DFT results

crystal  symmetry  case  method  remark  a_iso(¹⁴N) [MHz]  nitrogen-14 anisotropic hyperfine parameter (A∥ − a)/2 [MHz]
wurtzite AlN  P63mc  Be on Al's site next to Zn on Al's site, charge -1, spin 1/2, about Cs symmetry, nucleus: N with 3 Al at 1.85 to 1.88 Å and 1 Zn at 1.98 Å, 3.36 Å from the atom with the most spin, mean of 2 alike  r²SCAN on HSE06 geometries  in a test radical the isotropic part was over 25% off the all-electron value  2.72  2.34